Calculated properties

orthorhombic barium indate (Ba2In2O5) (space group Ima2, no. 46), V_In⁰ (6-fold site), 36-atom cell, from the pure elements by PBEsol → formation energy 7.61 eV